First-principles data

Calculations on ScNiMg (P6̄2m, #189) with GGA-PBEsol yield an electronic density of states near the Fermi level (within about 0.2 eV) of 0.889 states/eV per atom, a Voigt–Reuss–Hill shear modulus of 16.03 GPa, an isotropic Young's modulus in the Voigt–Reuss–Hill (VRH) scheme of 45.21 GPa, a second-order elastic constant C11 of 98.47 GPa, a second-order elastic constant C12 of 82.01 GPa and a second-order elastic constant C13 of 74.26 GPa. Calculations on Cu₂CdGeTe₄ (I4̄2m, #121) (+1.6% strain applied along the [001] axis) with ωB97X yield a mean atomic volume of 29 A^3/atom.